Simulation summary

Sc₂S₃ (Fddd) by DFT-r2SCAN => ρ 2.90 g/cc, E_coh per atom 5.58 eV/atom; vs measured: density = 2.91 g/cm³, cohesive energy = 5.71 eV per atom (heats of formation)
NaLuTe₂ (R3̄m) by r2SCAN+rVV10 => ρ 6.26 g/cc, decomposition energy (negative if stable) -108 meV atom⁻¹, E_coh per atom 4.17 eV/atom
Cu₄Au₃Al (Immm) by DFT-r2SCAN => ρ 12.84 g/cc, decomposition energy (negative if stable) 14 meV atom⁻¹, E_coh per atom 3.82 eV/atom, N(EF) 0.24 per eV per atom
Fe2CoAl (P4/nmm) by DFT-r2SCAN => ρ 6.98 g/cc, decomposition energy (negative if stable) 32 meV atom⁻¹, E_coh per atom 4.67 eV/atom, N(EF) 0.44 per eV per atom
AgAlCl₄ (I4̄) by r2SCAN+rVV10 => ρ 2.88 g/cc, decomposition energy (negative if stable) 14 meV atom⁻¹, E_coh per atom 3.48 eV/atom
wolframite-type MnMoO₄ (P2/c) by r2SCAN+U+rVV10 => ρ 5.26 g/cc, decomposition energy (negative if stable) -83 meV atom⁻¹; vs measured: MnMoO4 (α, C2/m): density = 4.05 g/cm³ (297 K, pycnometry)
LiAcBi (P6̄m2) by DFT-PBEsol => ρ 8.48 g/cc, decomposition energy (negative if stable) -18 meV atom⁻¹, N(EF) 0.45 per eV per atom
EuVO4 (I41/amd) by DFT-r2SCAN => ρ 5.31 g/cc, decomposition energy (negative if stable) -153 meV atom⁻¹, E_coh per atom 6.02 eV/atom